Simulation summary

Crystal  Symmetry  Theory  Result
triclinic Cd(PF₆)Cl  P1  r2SCAN+rVV10  Cd-site Vzz -14.5 ×10²¹ V/m²; η of the EFG at Cd 0.31; P-site Vzz -1.10 ×10²¹ V/m²; η of the EFG at P 0.99; Cl-site Vzz 18.2 ×10²¹ V/m²; η of the EFG at Cl 0.41
triclinic Ba₄TiN₄  P1̄  r2SCAN meta-GGA  Ti-site Vzz -2.88 ×10²¹ V/m²; η of the EFG at Ti 0.97; magnitude of the Ti quadrupole coupling constant 17.2 MHz; highest NQR transition frequency for Ti 3.32 MHz